HSE06 predicts that sodium on the aluminum site (Na_Al) in corundum (aluminum(III) oxide) (charge -1, spin 1/2, about C1 symmetry, nucleus: Al with 6 O at 1.84 to 2.01 Å, 1.87 Å from the atom with the most spin) (remark: the isotropic part lacks core polarization) has a principal ²⁷Al hyperfine value (smallest in size) of -14.7 MHz, a principal ²⁷Al hyperfine value (middle in size) of -17.7 MHz and a principal ²⁷Al hyperfine value (largest in size) of -18.0 MHz.

HSE06 gives an oxygen–zirconium defect pair (O_N–Zr_Al) in aluminium nitride (charge 0, spin 1, about Cs symmetry, nucleus: Al with 4 N at 1.84 to 1.90 Å, 3.26 Å from the atom with the most spin, mean of 2 alike) (remark: the ground state is unsure; the isotropic part lacks core polarization) a principal ²⁷Al hyperfine value (smallest in size) of 12.0 MHz, a principal ²⁷Al hyperfine value (middle in size) of 12.6 MHz and a principal ²⁷Al hyperfine value (largest in size) of 14.9 MHz.